Task: estimate the r2SCAN meta-GGA result for Ba2Pd3PtAs4 in P-4m2.
Answer: imaginary part of the interband dielectric function at 0.5 eV 45, imaginary part of the interband dielectric function at 0.75 eV 31, imaginary part of the interband dielectric function at 1 eV 29, imaginary part of the interband dielectric function at 1.25 eV 23, imaginary part of the interband dielectric function at 1.5 eV 14 and imaginary part of the interband dielectric function at 2 eV 7.4

Task: estimate the r2SCAN meta-GGA result for Au₂SbAs in R3̄m.
Answer: imaginary part of the interband dielectric function at 3 eV 9.8 and imaginary part of the interband dielectric function at 5 eV 4.1

Q: What does r2SCAN meta-GGA give for PtZn₂ in Cmcm?
A: The imaginary part of the interband dielectric function at 3 eV is 12 and the imaginary part of the interband dielectric function at 5 eV is 7.8.

Task: estimate the r2SCAN meta-GGA result for Ca₂CoRu₃B₄ in P4̄m2.
Answer: imaginary part of the interband dielectric function at 0.5 eV 34, imaginary part of the interband dielectric function at 0.75 eV 15, imaginary part of the interband dielectric function at 1 eV 8.7, imaginary part of the interband dielectric function at 1.25 eV 8.6, imaginary part of the interband dielectric function at 1.5 eV 11 and imaginary part of the interband dielectric function at 2 eV 10

Q: What does r²SCAN+rVV10 give for Ag2Sb3Te3Se2 in I4/mmm?
A: The imaginary part of the interband dielectric function at 3 eV is 16 and the imaginary part of the interband dielectric function at 5 eV is 3.0.

Q: What does r2SCAN meta-GGA give for HfZrNiSi2 in C2/m?
A: The imaginary part of the interband dielectric function at 3 eV is 14 and the imaginary part of the interband dielectric function at 5 eV is 11.

Task: estimate the r2SCAN meta-GGA result for NbNi₃Ga₂ in P4/mmm.
Answer: imaginary part of the interband dielectric function at 0.5 eV 49, imaginary part of the interband dielectric function at 0.75 eV 26, imaginary part of the interband dielectric function at 1 eV 18, imaginary part of the interband dielectric function at 1.25 eV 17, imaginary part of the interband dielectric function at 1.5 eV 15 and imaginary part of the interband dielectric function at 2 eV 11

Q: What does r2SCAN meta-GGA give for Sr2Pt6GaB in R-3m?
A: The imaginary part of the interband dielectric function at 3 eV is 11 and the imaginary part of the interband dielectric function at 5 eV is 5.3.

Task: estimate the r2SCAN meta-GGA result for Au₄ZnAl in C2/c.
Answer: imaginary part of the interband dielectric function at 0.5 eV 91, imaginary part of the interband dielectric function at 0.75 eV 69, imaginary part of the interband dielectric function at 1 eV 50, imaginary part of the interband dielectric function at 1.25 eV 36, imaginary part of the interband dielectric function at 1.5 eV 29 and imaginary part of the interband dielectric function at 2 eV 20

Task: estimate the r2SCAN meta-GGA result for Pd₅GeSb in P4/mmm.
Answer: imaginary part of the interband dielectric function at 3 eV 11 and imaginary part of the interband dielectric function at 5 eV 6.7

Task: estimate the r2SCAN meta-GGA result for NiPt₂Zn₄ in R3̄m.
Answer: imaginary part of the interband dielectric function at 0.5 eV 92, imaginary part of the interband dielectric function at 0.75 eV 50, imaginary part of the interband dielectric function at 1 eV 28, imaginary part of the interband dielectric function at 1.25 eV 19, imaginary part of the interband dielectric function at 1.5 eV 24 and imaginary part of the interband dielectric function at 2 eV 13

Q: What does r2SCAN meta-GGA give for Zr₆Sb₂As in Amm2?
A: The imaginary part of the interband dielectric function at 3 eV is 10 and the imaginary part of the interband dielectric function at 5 eV is 7.2.

Q: What does r2SCAN meta-GGA give for SrAu₂GaSn in I4̄m2?
A: The imaginary part of the interband dielectric function at 3 eV is 8.0 and the imaginary part of the interband dielectric function at 5 eV is 5.5.

Task: estimate the r2SCAN meta-GGA result for Y₃Mn₂N₆ in I4/mmm.
Answer: imaginary part of the interband dielectric function at 0.5 eV 11, imaginary part of the interband dielectric function at 0.75 eV 6.5, imaginary part of the interband dielectric function at 1 eV 5.2, imaginary part of the interband dielectric function at 1.25 eV 6.2, imaginary part of the interband dielectric function at 1.5 eV 5.8 and imaginary part of the interband dielectric function at 2 eV 5.6

Q: What does r2SCAN meta-GGA give for Sc₆GeS₅ in C2/m?
A: The imaginary part of the interband dielectric function at 0.5 eV is 15, the imaginary part of the interband dielectric function at 0.75 eV is 4.7, the imaginary part of the interband dielectric function at 1 eV is 2.4, the imaginary part of the interband dielectric function at 1.25 eV is 1.7, the imaginary part of the interband dielectric function at 1.5 eV is 1.6 and the imaginary part of the interband dielectric function at 2 eV is 3.9.

Task: estimate the r2SCAN meta-GGA result for YScMg₂Ag₄ in R3̄m.
Answer: imaginary part of the interband dielectric function at 3 eV 6.6 and imaginary part of the interband dielectric function at 5 eV 7.6

Task: estimate the r2SCAN meta-GGA result for CuSb in P6₃/mmc.
Answer: imaginary part of the interband dielectric function at 0.5 eV 69, imaginary part of the interband dielectric function at 0.75 eV 46, imaginary part of the interband dielectric function at 1 eV 49, imaginary part of the interband dielectric function at 1.25 eV 50, imaginary part of the interband dielectric function at 1.5 eV 32 and imaginary part of the interband dielectric function at 2 eV 14

Q: What does r2SCAN meta-GGA give for La2Zn5In3 in Ibam?
A: The imaginary part of the interband dielectric function at 0.5 eV is 47, the imaginary part of the interband dielectric function at 0.75 eV is 28, the imaginary part of the interband dielectric function at 1 eV is 26, the imaginary part of the interband dielectric function at 1.25 eV is 24, the imaginary part of the interband dielectric function at 1.5 eV is 22 and the imaginary part of the interband dielectric function at 2 eV is 23.

Task: estimate the r2SCAN meta-GGA result for TaNi₄Pt in F4̄3m.
Answer: imaginary part of the interband dielectric function at 0.5 eV 72, imaginary part of the interband dielectric function at 0.75 eV 100, imaginary part of the interband dielectric function at 1 eV 71, imaginary part of the interband dielectric function at 1.25 eV 47, imaginary part of the interband dielectric function at 1.5 eV 36 and imaginary part of the interband dielectric function at 2 eV 25

Q: What does r2SCAN meta-GGA give for MnCuGaAl in Pmmm?
A: The imaginary part of the interband dielectric function at 0.5 eV is 21, the imaginary part of the interband dielectric function at 0.75 eV is 16, the imaginary part of the interband dielectric function at 1 eV is 15, the imaginary part of the interband dielectric function at 1.25 eV is 18, the imaginary part of the interband dielectric function at 1.5 eV is 18 and the imaginary part of the interband dielectric function at 2 eV is 16.

Task: estimate the r2SCAN meta-GGA result for VCrRh in P4/nmm.
Answer: imaginary part of the interband dielectric function at 0.5 eV 49, imaginary part of the interband dielectric function at 0.75 eV 59, imaginary part of the interband dielectric function at 1 eV 42, imaginary part of the interband dielectric function at 1.25 eV 39, imaginary part of the interband dielectric function at 1.5 eV 37 and imaginary part of the interband dielectric function at 2 eV 36

Task: estimate the r2SCAN meta-GGA result for Ta₂Mo in I4/mmm.
Answer: imaginary part of the interband dielectric function at 3 eV 22 and imaginary part of the interband dielectric function at 5 eV 17

Task: estimate the r2SCAN meta-GGA result for ScTi₃Co₄ in P4/mmm.
Answer: imaginary part of the interband dielectric function at 3 eV 25 and imaginary part of the interband dielectric function at 5 eV 9.6

Q: What does r2SCAN meta-GGA give for Ca2PdSn8 in P4/mmm?
A: The imaginary part of the interband dielectric function at 0.5 eV is 161, the imaginary part of the interband dielectric function at 0.75 eV is 119, the imaginary part of the interband dielectric function at 1 eV is 83, the imaginary part of the interband dielectric function at 1.25 eV is 62, the imaginary part of the interband dielectric function at 1.5 eV is 38 and the imaginary part of the interband dielectric function at 2 eV is 22.

Task: estimate the r2SCAN meta-GGA result for NdIr2Si2 in I4/mmm.
Answer: imaginary part of the interband dielectric function at 3 eV 10 and imaginary part of the interband dielectric function at 5 eV 9.5

Q: What does r2SCAN meta-GGA give for Ti8Ni3Ru in P4/mmm?
A: The imaginary part of the interband dielectric function at 3 eV is 18 and the imaginary part of the interband dielectric function at 5 eV is 9.5.

Task: estimate the r2SCAN meta-GGA result for ZnAl₄ in R3̄m.
Answer: imaginary part of the interband dielectric function at 0.5 eV 127, imaginary part of the interband dielectric function at 0.75 eV 93, imaginary part of the interband dielectric function at 1 eV 65, imaginary part of the interband dielectric function at 1.25 eV 39, imaginary part of the interband dielectric function at 1.5 eV 30 and imaginary part of the interband dielectric function at 2 eV 32

Task: estimate the r2SCAN meta-GGA result for Er₄Rh₇Sb₆ in Im3̄m.
Answer: imaginary part of the interband dielectric function at 3 eV 12 and imaginary part of the interband dielectric function at 5 eV 9.1

Q: What does r2SCAN meta-GGA give for ZrPo in P63/mmc?
A: The imaginary part of the interband dielectric function at 3 eV is 11 and the imaginary part of the interband dielectric function at 5 eV is 9.0.

Task: estimate the r2SCAN meta-GGA result for BaRu₃Ge₆ in Cmcm.
Answer: imaginary part of the interband dielectric function at 0.5 eV 20, imaginary part of the interband dielectric function at 0.75 eV 13, imaginary part of the interband dielectric function at 1 eV 15, imaginary part of the interband dielectric function at 1.25 eV 12, imaginary part of the interband dielectric function at 1.5 eV 14 and imaginary part of the interband dielectric function at 2 eV 14

Q: What does r2SCAN meta-GGA give for Zr₂FeCu in P4/mmm?
A: The imaginary part of the interband dielectric function at 3 eV is 14 and the imaginary part of the interband dielectric function at 5 eV is 9.1.

Q: What does r2SCAN meta-GGA give for Ca2Rh4Ga3Ge in P-4m2?
A: The imaginary part of the interband dielectric function at 3 eV is 7.8 and the imaginary part of the interband dielectric function at 5 eV is 4.4.